Calculated properties

| Formula | Method | Remark | Refractive index at 1550 nm |
|---|---|---|---|
| glassy As$_{0.18}$Se$_{0.43}$S$_{0.39}$ | r2SCAN with HSE06's shift | a learned potential made the glass | 2.497 |
| amorphous Ga17Te50S33 | r2SCAN with HSE06's shift | a learned potential made the glass | 3.709 |